PBEsol+U run on CrS4Se2W2 (R3m) (remark: signs depend on the cell's orientation) finished: piezoelectric modulus e11 = -0.73 C/m², piezoelectric modulus e12 = 0.52 C/m², piezoelectric modulus e13 = 0.03 C/m², piezoelectric modulus e15 = 0.00 C/m², piezoelectric modulus e24 = 0.01 C/m², piezoelectric modulus e26 = 0.34 C/m²
r2SCAN and HSE06 run on Cu2Lu2O5 (Pna21) (remark: signs depend on the cell's orientation) finished: piezoelectric modulus e15 = 0.00 C/m², piezoelectric modulus e24 = 0.00 C/m², piezoelectric modulus e31 = 0.15 C/m², piezoelectric modulus e32 = 0.07 C/m², piezoelectric modulus e33 = 0.08 C/m²
r2SCAN+rVV10 and r2SCAN run on ordered CuAlTe1.5Se0.5 (C2) (remark: signs depend on the cell's orientation) finished: piezoelectric modulus e34 = 0.02 C/m², piezoelectric modulus e36 = -0.01 C/m²
r2SCAN run on Tl3AsO4 (thallium(I) arsenate) (P63) (remark: signs depend on the cell's orientation) finished: piezoelectric modulus e14 = -0.02 C/m², piezoelectric modulus e15 = 0.00 C/m², piezoelectric modulus e31 = -0.12 C/m², piezoelectric modulus e33 = -0.56 C/m²
r2SCAN run on YNbRh2Bi2 (Pmn21) (remark: signs depend on the cell's orientation) finished: piezoelectric modulus e15 = 0.48 C/m², piezoelectric modulus e24 = -0.30 C/m², piezoelectric modulus e31 = 0.62 C/m², piezoelectric modulus e32 = -0.23 C/m², piezoelectric modulus e33 = 0.21 C/m²
r2SCAN run on KLaP4O12 (potassium lanthanum tetraphosphate) (P21) (remark: signs depend on the cell's orientation) finished: piezoelectric modulus e34 = 0.09 C/m², piezoelectric modulus e36 = 0.04 C/m²
r2SCAN run on Lu15O24Sc (C2) (remark: signs depend on the cell's orientation) finished: piezoelectric modulus e34 = -0.03 C/m², piezoelectric modulus e36 = 0.00 C/m²
r2SCAN run on NbO7Y3 (C2221) (remark: signs depend on the cell's orientation) finished: piezoelectric modulus e14 = -0.10 C/m², piezoelectric modulus e25 = 0.06 C/m², piezoelectric modulus e36 = -0.61 C/m²
r2SCAN and HSE06 run on CuMg2O6Te (P1) (remark: signs depend on the cell's orientation) finished: piezoelectric modulus e31 = 0.12 C/m², piezoelectric modulus e32 = 0.51 C/m², piezoelectric modulus e33 = -0.31 C/m², piezoelectric modulus e34 = -0.67 C/m², piezoelectric modulus e35 = 0.17 C/m², piezoelectric modulus e36 = -0.10 C/m²
r2SCAN run on Ag2GeO3 (P212121) (remark: signs depend on the cell's orientation) finished: piezoelectric modulus e14 = 0.01 C/m², piezoelectric modulus e25 = -0.10 C/m², piezoelectric modulus e36 = 0.24 C/m²
r2SCAN run on FeGe4P4 (P1) (remark: signs depend on the cell's orientation) finished: piezoelectric modulus e21 = 0.02 C/m², piezoelectric modulus e22 = 0.21 C/m², piezoelectric modulus e23 = 0.08 C/m², piezoelectric modulus e24 = 0.02 C/m², piezoelectric modulus e25 = 0.05 C/m², piezoelectric modulus e26 = 0.07 C/m²
r2SCAN run on luzonite Ga0.75Al0.25As (remark: signs depend on the cell's orientation) finished: piezoelectric modulus e14 = -0.19 C/m²